HSE06 on r²SCAN geometries gives an In atom (neighbours O at 2.11, 2.18, 2.28, 2.31, 2.35, 2.43 and 2.58 Å; nearest metal In at 3.03 Å; 4.6 Å from the defect) at an O vacancy (charge +1; the missing O was bonded to 2 In and 1 Ga; nearest metals In at 1.8 Å, In at 2.2 Å, Ga at 2.8 Å, In at 3.2 Å and In at 3.5 Å) in amorphous InGaZnO_x (In/Ga/Zn molar ratio 10/1/1) (remark: not checked against measurements; a learned potential made the glass; it may ionize in a larger cell; this method's Ga and In couplings were 30 to 70% too small in two measured radicals; the isotropic part lacks core polarization; this form is never the stable one in HSE06) an isotropic ¹¹⁵In hyperfine coupling of 65.4 MHz, a principal ¹¹⁵In hyperfine value (smallest in size) of 64.8 MHz, a principal ¹¹⁵In hyperfine value (middle in size) of 65.2 MHz and a principal ¹¹⁵In hyperfine value (largest in size) of 66.3 MHz.